{"compound": "trigonal Sb(SO4)2", "space_group": "P-3m1, no. 164", "method": "r2SCAN+rVV10", "Vzz at the Sb nucleus [×10²¹ V/m²]": 5.87, "asymmetry parameter η of the Sb EFG tensor": 0.00, "magnitude of e²qQ/h at the Sb site [MHz]": 77.1, "highest Sb NQR frequency [MHz]": 23.1, "Vzz at the S nucleus [×10²¹ V/m²]": -5.51, "asymmetry parameter η of the S EFG tensor": 0.00}
{"compound": "SrRh6Ge4", "space_group": "P-6m2", "method": "DFT-r2SCAN", "V/N [A^3/atom]": 15.7}
{"compound": "C7H6S5", "space_group": "P-1", "method": "r2SCAN+rVV10", "elastic constant C11 [GPa]": 26.1, "elastic constant C12 [GPa]": 3.0, "elastic constant C13 [GPa]": 2.5, "elastic constant C22 [GPa]": 20.1, "elastic constant C23 [GPa]": 11.0, "elastic constant C33 [GPa]": 24.9}
{"compound": "tetragonal Ca4GeAs", "space_group": "P4/mmm, no. 123", "method": "DFT-r2SCAN", "V/N [A^3/atom]": 29.4}